SrAg2Si2 (space group I4/mmm); r2SCAN meta-GGA; net moment: 0.00 μB/atom
AgCuFeF6 (space group C2, No. 5); r2SCAN meta-GGA; net moment: 0.44 μB/atom